DFT results

With PET-MAD-S 1.6 (machine-learned potential), we obtain for VN (P63mc) (+1% biaxial strain in the (0001) plane) an energy relative to the unstrained cell of 1.411 meV/atom and a mean in-plane stress, positive in tension of 2.128 GPa.